Simulation summary

crystal & space group & system & theory & density of states within about 0.4 eV of the Fermi energy [states/eV per atom] \\
\hline
ordered HfTaS₀.₅Se₃.₅ & P3m1, no. 156 & Nb substituting for Ta (next to 3 S and 3 Se), on 1 of 6 sublattice sites & rev-vdW-DF2 & 0.368 \\
IrO2 & P42/mnm & Se substituting for Ir, 6.25% Se & HISS & 0.202 \\